Relaxed structures from a DFT study of a neutral S atom on Si's site in clean Si(001)-2×1, strained by −1.5% in its plane

They can include metastable forms and reference structures, such as a clean host or a free molecule. Learned potentials proposed many of the starting structures, and made any amorphous part.

A slab (H32SSi223), relaxed in r2SCAN+rVV10 with the first 64 atoms held:
256
Lattice="15.1441 0 0 0 15.1441 0 0 0 32.5" pbc="T T F"
H 1.122 1.893 6
H 2.664 1.893 6
H 4.908 1.893 6
H 6.45 1.893 6
H 8.694 1.893 6
H 10.236 1.893 6
H 12.48 1.893 6
H 14.022 1.893 6
H 1.122 5.679 6
H 2.664 5.679 6
H 4.908 5.679 6
H 6.45 5.679 6
H 8.694 5.679 6
H 10.236 5.679 6
H 12.48 5.679 6
H 14.022 5.679 6
H 1.122 9.465 6
H 2.664 9.465 6
H 4.908 9.465 6
H 6.45 9.465 6
H 8.694 9.465 6
H 10.236 9.465 6
H 12.48 9.465 6
H 14.022 9.465 6
H 1.122 13.251 6
H 2.664 13.251 6
H 4.908 13.251 6
H 6.45 13.251 6
H 8.694 13.251 6
H 10.236 13.251 6
H 12.48 13.251 6
H 14.022 13.251 6
Si 0 1.893 6.98
Si 3.786 1.893 6.98
Si 7.572 1.893 6.98
Si 11.358 1.893 6.98
Si 0 5.679 6.98
Si 3.786 5.679 6.98
Si 7.572 5.679 6.98
Si 11.358 5.679 6.98
Si 0 9.465 6.98
Si 3.786 9.465 6.98
Si 7.572 9.465 6.98
Si 11.358 9.465 6.98
Si 0 13.251 6.98
Si 3.786 13.251 6.98
Si 7.572 13.251 6.98
Si 11.358 13.251 6.98
Si 0 0 8.354
Si 3.786 0 8.354
Si 7.572 0 8.354
Si 11.358 0 8.354
Si 0 3.786 8.354
Si 3.786 3.786 8.354
Si 7.572 3.786 8.354
Si 11.358 3.786 8.354
Si 0 7.572 8.354
Si 3.786 7.572 8.354
Si 7.572 7.572 8.354
Si 11.358 7.572 8.354
Si 0 11.358 8.354
Si 3.786 11.358 8.354
Si 7.572 11.358 8.354
Si 11.358 11.358 8.354
Si 1.893 -0.001 9.722
Si 5.679 -0.001 9.73
Si 9.465 0 9.722
Si 1.893 3.786 9.722
Si 5.679 3.786 9.73
Si 9.465 3.786 9.722
Si 13.251 3.786 9.73
Si 1.893 7.572 9.722
Si 5.679 7.573 9.73
Si 9.465 7.572 9.722
Si 13.251 7.572 9.73
Si 1.893 11.359 9.722
Si 5.679 11.359 9.73
Si 9.465 11.359 9.722
Si 13.251 11.36 9.73
Si 13.251 15.143 9.73
Si 1.892 1.892 11.091
Si 5.679 1.892 11.107
Si 9.466 1.892 11.091
Si 13.251 1.892 11.106
Si 1.892 5.679 11.091
Si 5.679 5.679 11.106
Si 9.466 5.679 11.091
Si 13.251 5.679 11.106
Si 1.892 9.466 11.091
Si 5.679 9.466 11.107
Si 9.466 9.466 11.091
Si 13.251 9.466 11.106
Si 1.893 13.251 11.093
Si 5.679 13.251 11.109
Si 9.465 13.251 11.093
Si 13.251 13.251 11.111
Si 0.008 1.891 12.472
Si 3.776 1.891 12.472
Si 7.581 1.891 12.472
Si 11.35 1.891 12.473
Si 0.008 5.679 12.474
Si 3.777 5.68 12.472
Si 7.581 5.679 12.472
Si 11.35 5.679 12.474
Si 0.008 9.467 12.473
Si 3.777 9.467 12.472
Si 7.582 9.467 12.472
Si 11.35 9.467 12.472
Si 0.011 13.251 12.476
Si 3.777 13.251 12.475
Si 7.581 13.251 12.475
Si 11.347 13.252 12.476
Si 3.771 0 13.849
Si 0.008 3.784 13.845
Si 3.765 3.785 13.844
Si 7.585 3.784 13.845
Si 11.343 3.784 13.846
Si 0.015 7.574 13.846
Si 3.774 7.574 13.845
Si 7.593 7.573 13.844
Si 11.35 7.575 13.845
Si 3.769 11.357 13.85
Si 7.587 11.358 13.849
Si 0.015 0 13.85
Si 7.589 0.001 13.85
Si 11.343 0.001 13.851
Si 0.015 11.357 13.851
Si 11.343 11.358 13.85
Si 5.681 -0.001 15.193
Si 1.886 3.782 15.246
Si 5.674 3.782 15.186
Si 9.463 3.783 15.246
Si 13.248 3.783 15.194
Si 1.895 7.575 15.246
Si 5.684 7.576 15.186
Si 9.472 7.576 15.247
Si 13.254 7.575 15.194
Si 5.678 11.359 15.193
Si 13.252 11.362 15.195
Si 13.251 15.14 15.195
Si 1.894 -0.001 15.254
Si 9.465 0.003 15.258
Si 1.893 11.355 15.258
Si 9.464 11.359 15.254
Si 5.679 5.679 16.54
Si 1.883 1.894 16.64
Si 5.672 1.894 16.556
Si 9.461 1.9 16.646
Si 13.243 1.888 16.555
Si 1.879 5.679 16.624
Si 9.479 5.679 16.624
Si 13.251 5.679 16.553
Si 1.897 9.459 16.646
Si 5.686 9.464 16.556
Si 9.475 9.464 16.64
Si 13.259 9.47 16.555
Si 1.889 13.25 16.64
Si 5.679 13.251 16.556
Si 9.47 13.252 16.64
Si 13.251 13.251 16.565
Si 3.821 5.679 17.941
Si 7.537 5.679 17.942
Si 3.823 1.884 17.972
Si 7.516 1.891 17.977
Si 11.396 1.894 17.978
Si 15.091 1.882 17.972
Si 11.403 5.678 17.971
Si 15.099 5.68 17.971
Si 3.842 9.467 17.977
Si 7.536 9.474 17.972
Si 11.412 9.476 17.972
Si 15.106 9.464 17.978
Si 3.826 13.249 17.967
Si 15.102 13.25 17.982
Si 7.532 13.253 17.966
Si 11.4 13.252 17.982
Si 3.819 3.802 19.326
Si 7.538 3.806 19.336
Si 15.069 3.78 19.332
Si 3.819 7.552 19.336
Si 7.538 7.556 19.327
Si 11.433 7.578 19.332
Si 3.865 11.361 19.347
Si 7.541 11.366 19.347
Si 3.817 15.137 19.347
Si 7.493 15.142 19.347
Si 11.401 0.003 19.355
Si 11.434 3.788 19.352
Si 15.068 7.57 19.352
Si 11.438 11.361 19.362
Si 15.101 11.355 19.355
Si 15.065 15.141 19.361
Si 9.441 0 20.602
Si 1.874 3.764 20.58
Si 9.48 3.778 20.605
Si 1.878 7.579 20.605
Si 9.483 7.594 20.58
Si 1.917 11.358 20.602
Si 9.486 11.366 20.619
Si 1.873 15.137 20.618
Si 5.65 0.011 20.823
Si 5.676 3.762 20.78
Si 5.681 7.596 20.78
Si 5.709 11.348 20.823
Si 13.227 0.007 20.852
Si 13.263 3.795 20.854
Si 13.239 7.563 20.853
Si 13.276 11.35 20.853
Si 1.874 1.891 21.948
Si 1.83 5.663 21.895
Si 9.528 5.695 21.896
Si 9.485 9.467 21.947
Si 9.455 1.888 21.954
Si 1.904 9.469 21.954
Si 1.897 13.24 21.967
Si 9.461 13.263 21.967
S 5.677 5.679 22.154
Si 5.657 1.907 22.268
Si 13.263 1.904 22.269
Si 13.251 5.679 22.288
Si 5.702 9.451 22.268
Si 13.24 9.453 22.27
Si 5.679 13.252 22.256
Si 13.251 13.251 22.258
Si 0.137 1.849 23.508
Si 7.664 1.79 23.498
Si 3.65 2.002 23.497
Si 11.243 1.993 23.504
Si 3.538 5.461 23.501
Si 11.223 5.598 23.512
Si 0.135 5.759 23.512
Si 7.824 5.899 23.507
Si 0.116 9.363 23.505
Si 7.708 9.358 23.496
Si 11.222 9.508 23.508
Si 3.695 9.569 23.497
Si 3.687 13.12 23.521
Si 11.256 13.137 23.522
Si 0.103 13.366 23.521
Si 7.671 13.384 23.521
Si 8.533 3.802 24.229
Si 2.828 7.557 24.225
Si 8.569 11.376 24.243
Si 2.791 15.128 24.244
Si 1.004 11.365 24.253
Si 10.353 15.137 24.252
Si 0.946 3.81 24.505
Si 10.414 7.547 24.509
Si 0.588 0.028 24.967
Si 8.138 0.023 25.017
Si 10.732 3.787 24.966
Si 0.63 7.569 24.967
Si 3.219 11.336 25.015
Si 10.772 11.329 24.967
Si 3.277 3.737 25.086
Si 8.081 7.625 25.088

A slab (H32SSi223), relaxed in r2SCAN+rVV10 with the first 64 atoms held:
256
Lattice="15.1441 0 0 0 15.1441 0 0 0 32.5" pbc="T T F"
H 1.122 1.893 6
H 2.664 1.893 6
H 4.908 1.893 6
H 6.45 1.893 6
H 8.694 1.893 6
H 10.236 1.893 6
H 12.48 1.893 6
H 14.022 1.893 6
H 1.122 5.679 6
H 2.664 5.679 6
H 4.908 5.679 6
H 6.45 5.679 6
H 8.694 5.679 6
H 10.236 5.679 6
H 12.48 5.679 6
H 14.022 5.679 6
H 1.122 9.465 6
H 2.664 9.465 6
H 4.908 9.465 6
H 6.45 9.465 6
H 8.694 9.465 6
H 10.236 9.465 6
H 12.48 9.465 6
H 14.022 9.465 6
H 1.122 13.251 6
H 2.664 13.251 6
H 4.908 13.251 6
H 6.45 13.251 6
H 8.694 13.251 6
H 10.236 13.251 6
H 12.48 13.251 6
H 14.022 13.251 6
Si 0 1.893 6.98
Si 3.786 1.893 6.98
Si 7.572 1.893 6.98
Si 11.358 1.893 6.98
Si 0 5.679 6.98
Si 3.786 5.679 6.98
Si 7.572 5.679 6.98
Si 11.358 5.679 6.98
Si 0 9.465 6.98
Si 3.786 9.465 6.98
Si 7.572 9.465 6.98
Si 11.358 9.465 6.98
Si 0 13.251 6.98
Si 3.786 13.251 6.98
Si 7.572 13.251 6.98
Si 11.358 13.251 6.98
Si 0 0 8.354
Si 3.786 0 8.354
Si 7.572 0 8.354
Si 11.358 0 8.354
Si 0 3.786 8.354
Si 3.786 3.786 8.354
Si 7.572 3.786 8.354
Si 11.358 3.786 8.354
Si 0 7.572 8.354
Si 3.786 7.572 8.354
Si 7.572 7.572 8.354
Si 11.358 7.572 8.354
Si 0 11.358 8.354
Si 3.786 11.358 8.354
Si 7.572 11.358 8.354
Si 11.358 11.358 8.354
Si 1.893 -0.001 9.722
Si 5.68 -0.001 9.73
Si 9.465 0 9.721
Si 13.25 -0.001 9.729
Si 1.893 3.786 9.722
Si 5.679 3.786 9.73
Si 9.465 3.785 9.722
Si 13.251 3.785 9.73
Si 1.893 7.572 9.723
Si 5.68 7.572 9.73
Si 9.465 7.572 9.722
Si 13.251 7.573 9.73
Si 1.893 11.359 9.723
Si 5.679 11.359 9.73
Si 9.465 11.358 9.722
Si 13.251 11.36 9.73
Si 1.893 1.892 11.092
Si 5.681 1.892 11.106
Si 9.466 1.892 11.091
Si 13.251 1.891 11.105
Si 1.892 5.679 11.092
Si 5.68 5.679 11.106
Si 9.466 5.679 11.091
Si 13.25 5.679 11.106
Si 1.892 9.466 11.092
Si 5.68 9.466 11.106
Si 9.466 9.466 11.092
Si 13.25 9.467 11.106
Si 1.893 13.251 11.095
Si 5.68 13.251 11.108
Si 9.464 13.252 11.092
Si 13.248 13.253 11.109
Si 0.008 1.889 12.471
Si 3.779 1.891 12.471
Si 7.583 1.89 12.473
Si 11.35 1.89 12.472
Si 0.007 5.678 12.473
Si 3.778 5.679 12.472
Si 7.582 5.678 12.473
Si 11.349 5.678 12.474
Si 0.007 9.469 12.472
Si 3.778 9.467 12.47
Si 7.582 9.467 12.473
Si 11.35 9.467 12.473
Si 0.006 13.253 12.474
Si 3.78 13.252 12.476
Si 7.582 13.252 12.476
Si 11.344 13.251 12.477
Si 0.012 3.781 13.843
Si 3.776 3.784 13.844
Si 7.594 3.783 13.845
Si 11.349 3.783 13.846
Si 0.006 7.574 13.843
Si 3.768 7.574 13.843
Si 7.585 7.572 13.845
Si 11.342 7.573 13.845
Si 0.009 11.362 13.848
Si 3.776 11.358 13.848
Si 7.592 11.359 13.85
Si 0.013 0 13.852
Si 3.775 0.002 13.851
Si 7.587 0 13.852
Si 11.34 0.001 13.852
Si 11.341 11.358 13.851
Si 5.682 0.001 15.201
Si 1.894 3.779 15.24
Si 5.686 3.78 15.187
Si 9.472 3.78 15.249
Si 13.254 3.78 15.195
Si 1.886 7.578 15.239
Si 5.676 7.576 15.188
Si 9.463 7.573 15.248
Si 13.245 7.573 15.194
Si 1.893 11.368 15.242
Si 5.686 11.36 15.195
Si 13.246 11.361 15.198
Si 13.247 15.141 15.195
Si 1.896 0.001 15.253
Si 9.462 0.002 15.26
Si 9.466 11.353 15.261
Si 5.682 5.677 16.54
Si 1.897 1.895 16.638
Si 5.693 1.897 16.565
Si 9.47 1.897 16.65
Si 13.249 1.886 16.56
Si 1.879 5.677 16.612
Si 9.479 5.676 16.627
Si 13.249 5.677 16.551
Si 1.875 9.475 16.619
Si 5.683 9.465 16.557
Si 9.459 9.455 16.649
Si 13.23 9.466 16.559
Si 1.902 13.253 16.639
Si 5.685 13.25 16.561
Si 9.475 13.25 16.643
Si 13.254 13.252 16.564
Si 3.816 5.675 17.93
Si 7.538 5.676 17.946
Si 3.813 9.494 17.94
Si 3.838 1.885 17.972
Si 7.537 1.896 17.995
Si 11.404 1.884 17.985
Si 15.105 1.884 17.967
Si 11.403 5.675 17.974
Si 15.102 5.677 17.961
Si 7.524 9.456 17.991
Si 11.386 9.453 17.992
Si 15.088 9.48 17.958
Si 7.54 13.247 17.97
Si 3.836 13.255 17.979
Si 11.406 13.253 17.984
Si 15.113 13.255 17.971
Si 3.811 3.798 19.324
Si 11.413 3.785 19.347
Si 15.056 3.781 19.331
Si 3.8 7.579 19.273
Si 15.059 7.582 19.315
Si 15.069 11.365 19.346
Si 3.883 0.002 19.361
Si 7.532 3.819 19.359
Si 7.536 7.536 19.352
Si 11.415 7.552 19.369
Si 3.831 11.358 19.352
Si 7.51 11.358 19.351
Si 11.405 11.356 19.353
Si 7.553 15.135 19.351
Si 11.446 15.14 19.372
Si 15.116 15.143 19.352
Si 1.871 7.607 20.547
Si 1.93 0.001 20.61
Si 1.862 3.76 20.579
Si 9.476 3.797 20.625
Si 9.471 7.541 20.648
Si 1.873 11.369 20.605
Si 9.454 11.359 20.614
Si 9.493 15.134 20.63
Si 5.628 7.595 20.733
Si 5.734 0.019 20.84
Si 5.652 3.775 20.791
Si 13.24 3.789 20.841
Si 13.265 7.559 20.846
Si 5.672 11.337 20.829
Si 13.237 11.359 20.838
Si 13.297 0.002 20.853
Si 1.856 5.697 21.838
Si 9.493 1.895 21.945
Si 1.902 9.467 21.936
Si 9.482 9.459 21.942
Si 1.925 1.892 21.965
Si 9.544 5.657 22.017
Si 9.476 13.239 21.987
Si 1.907 13.256 21.964
S 5.591 5.718 22.092
Si 5.708 9.419 22.249
Si 13.273 9.46 22.245
Si 5.746 1.921 22.291
Si 13.272 1.905 22.258
Si 13.278 5.67 22.273
Si 5.704 13.242 22.26
Si 13.261 13.247 22.26
Si 3.619 5.817 23.342
Si 3.735 1.751 23.498
Si 11.253 1.86 23.47
Si 0.141 2.018 23.514
Si 7.76 1.957 23.536
Si 0.159 5.57 23.477
Si 3.699 9.346 23.469
Si 7.722 9.433 23.49
Si 11.271 9.387 23.486
Si 0.132 9.558 23.508
Si 0.117 13.142 23.516
Si 7.683 13.053 23.547
Si 3.704 13.355 23.508
Si 11.276 13.387 23.54
Si 11.303 5.809 23.559
Si 7.928 5.301 23.727
Si 2.901 3.774 24.195
Si 1.072 7.558 24.221
Si 2.824 11.347 24.246
Si 8.601 15.06 24.246
Si 1.009 0.003 24.252
Si 8.638 7.436 24.307
Si 10.371 11.378 24.252
Si 10.447 3.827 24.467
Si 10.803 0.06 24.972
Si 0.701 3.814 24.98
Si 3.321 7.54 24.953
Si 10.844 7.632 25.011
Si 8.16 11.24 25
Si 0.617 11.346 24.988
Si 3.226 15.135 25.005
Si 8.242 3.571 25.262

A slab (H32SSi223), relaxed in r2SCAN+rVV10 with the first 64 atoms held:
256
Lattice="15.1441 0 0 0 15.1441 0 0 0 32.5" pbc="T T F"
H 1.122 1.893 6
H 2.664 1.893 6
H 4.908 1.893 6
H 6.45 1.893 6
H 8.694 1.893 6
H 10.236 1.893 6
H 12.48 1.893 6
H 14.022 1.893 6
H 1.122 5.679 6
H 2.664 5.679 6
H 4.908 5.679 6
H 6.45 5.679 6
H 8.694 5.679 6
H 10.236 5.679 6
H 12.48 5.679 6
H 14.022 5.679 6
H 1.122 9.465 6
H 2.664 9.465 6
H 4.908 9.465 6
H 6.45 9.465 6
H 8.694 9.465 6
H 10.236 9.465 6
H 12.48 9.465 6
H 14.022 9.465 6
H 1.122 13.251 6
H 2.664 13.251 6
H 4.908 13.251 6
H 6.45 13.251 6
H 8.694 13.251 6
H 10.236 13.251 6
H 12.48 13.251 6
H 14.022 13.251 6
Si 0 1.893 6.98
Si 3.786 1.893 6.98
Si 7.572 1.893 6.98
Si 11.358 1.893 6.98
Si 0 5.679 6.98
Si 3.786 5.679 6.98
Si 7.572 5.679 6.98
Si 11.358 5.679 6.98
Si 0 9.465 6.98
Si 3.786 9.465 6.98
Si 7.572 9.465 6.98
Si 11.358 9.465 6.98
Si 0 13.251 6.98
Si 3.786 13.251 6.98
Si 7.572 13.251 6.98
Si 11.358 13.251 6.98
Si 0 0 8.354
Si 3.786 0 8.354
Si 7.572 0 8.354
Si 11.358 0 8.354
Si 0 3.786 8.354
Si 3.786 3.786 8.354
Si 7.572 3.786 8.354
Si 11.358 3.786 8.354
Si 0 7.572 8.354
Si 3.786 7.572 8.354
Si 7.572 7.572 8.354
Si 11.358 7.572 8.354
Si 0 11.358 8.354
Si 3.786 11.358 8.354
Si 7.572 11.358 8.354
Si 11.358 11.358 8.354
Si 1.893 -0.001 9.722
Si 5.679 -0.001 9.73
Si 9.465 0 9.721
Si 1.893 3.786 9.722
Si 5.679 3.786 9.73
Si 9.465 3.786 9.722
Si 13.251 3.785 9.73
Si 1.893 7.572 9.722
Si 5.679 7.572 9.73
Si 9.465 7.572 9.722
Si 13.251 7.573 9.73
Si 1.893 11.359 9.722
Si 5.679 11.359 9.73
Si 9.465 11.358 9.722
Si 13.251 11.36 9.73
Si 13.251 15.143 9.73
Si 1.893 1.892 11.092
Si 5.68 1.892 11.106
Si 9.466 1.892 11.091
Si 13.251 1.891 11.106
Si 1.892 5.679 11.092
Si 5.679 5.679 11.106
Si 9.466 5.679 11.091
Si 13.251 5.679 11.106
Si 1.892 9.466 11.092
Si 5.68 9.466 11.106
Si 9.466 9.466 11.092
Si 13.251 9.467 11.106
Si 1.893 13.251 11.095
Si 5.68 13.251 11.108
Si 9.464 13.251 11.092
Si 13.248 13.252 11.11
Si 0.008 1.889 12.472
Si 3.779 1.891 12.471
Si 7.582 1.89 12.472
Si 11.35 1.891 12.472
Si 0.007 5.679 12.473
Si 3.778 5.679 12.472
Si 7.581 5.679 12.472
Si 11.349 5.679 12.473
Si 0.007 9.468 12.472
Si 3.778 9.468 12.471
Si 7.581 9.467 12.473
Si 11.35 9.467 12.473
Si 0.007 13.252 12.475
Si 3.779 13.252 12.476
Si 7.582 13.251 12.475
Si 11.344 13.251 12.477
Si 0.014 3.782 13.844
Si 3.775 3.784 13.844
Si 7.592 3.784 13.844
Si 11.349 3.783 13.845
Si 0.007 7.575 13.844
Si 3.768 7.575 13.843
Si 7.585 7.573 13.845
Si 11.343 7.574 13.845
Si 3.775 11.358 13.85
Si 0.013 -0.001 13.851
Si 3.773 0.002 13.851
Si 7.587 -0.001 13.85
Si 11.34 0.001 13.851
Si 0.011 11.36 13.85
Si 7.59 11.358 13.85
Si 11.342 11.358 13.851
Si 5.681 -0.001 15.198
Si 1.895 3.78 15.242
Si 5.685 3.78 15.188
Si 9.472 3.781 15.247
Si 13.254 3.781 15.194
Si 1.886 7.578 15.242
Si 5.675 7.576 15.187
Si 9.463 7.575 15.247
Si 13.246 7.575 15.195
Si 1.894 11.365 15.248
Si 5.685 11.36 15.196
Si 13.247 11.362 15.197
Si 13.248 15.14 15.195
Si 1.895 0 15.253
Si 9.461 0.002 15.258
Si 9.465 11.354 15.26
Si 5.678 5.678 16.54
Si 1.896 1.894 16.638
Si 5.689 1.894 16.563
Si 9.469 1.898 16.646
Si 13.252 1.887 16.557
Si 1.879 5.678 16.615
Si 9.478 5.678 16.624
Si 13.251 5.678 16.551
Si 1.879 9.471 16.627
Si 5.679 9.464 16.558
Si 9.459 9.457 16.648
Si 13.235 9.469 16.559
Si 1.901 13.254 16.642
Si 5.682 13.251 16.562
Si 9.474 13.251 16.641
Si 13.255 13.252 16.565
Si 3.816 5.675 17.936
Si 7.536 5.677 17.942
Si 3.836 1.88 17.971
Si 7.535 1.893 17.989
Si 11.404 1.884 17.978
Si 15.105 1.888 17.969
Si 11.403 5.678 17.969
Si 15.102 5.678 17.964
Si 3.817 9.485 17.952
Si 7.522 9.459 17.988
Si 11.388 9.459 17.988
Si 15.09 9.483 17.963
Si 7.538 13.248 17.968
Si 3.835 13.253 17.981
Si 11.405 13.252 17.982
Si 15.112 13.257 17.975
Si 3.804 3.793 19.321
Si 7.524 3.817 19.349
Si 11.419 3.785 19.337
Si 15.064 3.782 19.337
Si 7.532 7.538 19.348
Si 3.799 7.571 19.294
Si 15.064 7.583 19.317
Si 7.505 11.359 19.35
Si 7.549 15.135 19.35
Si 3.873 0 19.364
Si 15.116 0.003 19.354
Si 11.42 7.559 19.361
Si 3.828 11.357 19.354
Si 11.405 11.358 19.356
Si 15.077 11.368 19.352
Si 11.447 15.142 19.365
Si 1.923 0.001 20.62
Si 1.866 3.76 20.593
Si 9.475 3.787 20.602
Si 1.866 7.607 20.566
Si 9.47 7.552 20.631
Si 1.878 11.37 20.618
Si 9.45 11.36 20.612
Si 9.494 15.131 20.621
Si 5.728 0.014 20.837
Si 13.293 0.008 20.85
Si 5.644 3.771 20.786
Si 13.24 3.793 20.84
Si 5.637 7.591 20.752
Si 13.267 7.567 20.843
Si 5.668 11.337 20.83
Si 13.24 11.365 20.84
Si 9.488 1.895 21.935
Si 1.848 5.695 21.852
Si 1.899 9.469 21.948
Si 9.479 9.46 21.944
Si 1.919 1.89 21.975
Si 9.543 5.656 21.975
Si 9.476 13.241 21.987
Si 1.908 13.257 21.973
S 5.59 5.7 22.1
Si 13.283 9.467 22.245
Si 5.725 1.918 22.282
Si 13.273 1.909 22.259
Si 13.281 5.678 22.268
Si 5.695 9.425 22.26
Si 5.692 13.241 22.261
Si 13.267 13.257 22.259
Si 3.607 5.817 23.36
Si 3.723 1.752 23.505
Si 11.247 1.857 23.469
Si 0.136 2.014 23.521
Si 7.744 1.963 23.513
Si 0.154 5.582 23.486
Si 11.295 5.809 23.545
Si 3.689 9.355 23.479
Si 11.277 9.402 23.478
Si 7.713 9.466 23.497
Si 0.137 9.563 23.513
Si 0.119 13.149 23.517
Si 7.676 13.068 23.54
Si 3.698 13.359 23.515
Si 11.28 13.396 23.537
Si 7.973 5.35 23.721
Si 2.888 3.773 24.19
Si 1.051 7.564 24.246
Si 8.595 15.073 24.238
Si 1.004 0.006 24.256
Si 8.649 7.489 24.319
Si 2.826 11.355 24.256
Si 10.377 11.391 24.254
Si 10.428 3.83 24.445
Si 10.796 0.063 24.976
Si 0.691 3.815 24.977
Si 3.306 7.55 24.962
Si 10.859 7.637 24.998
Si 8.164 11.267 25.003
Si 0.617 11.354 24.987
Si 3.219 15.138 25.011
Si 8.2 3.593 25.231
